Simulation summary

InLuBr6 (space group C2); HSE06; calculated Eg^dir: 3.82 eV; calculated Eg (with SOC): 3.70 eV
FeLaBa2O6 (space group Fm-3m); HSE06; calculated Eg^dir: 2.66 eV
C5H16ClN2O4PPd (space group P-1); HSE06; calculated Eg^dir: 4.02 eV; calculated Eg (with SOC): 4.00 eV
Cr2NaRb3Cl9 (space group P-3m1); HSE06; calculated Eg^dir: 0.50 eV
MnMgO2 (space group R-3m); r²SCAN+U; calculated Eg^dir: 2.75 eV
U2N2Se (space group P-3m1); HSE06; calculated Eg^dir: 1.13 eV
IrNiO4 (space group Cmmm); HSE06; calculated Eg^dir: 0.85 eV
SnSrS3 (space group Pnma); GW (G0W0 from r²SCAN); calculated Eg^dir: 2.13 eV; quasiparticle renormalization factor Z at the VBM: 0.75; Z factor at the conduction band edge: 0.78; calculated Eg (with SOC): 1.84 eV; calculated direct gap Eg,dir with spin-orbit coupling included: 2.13 eV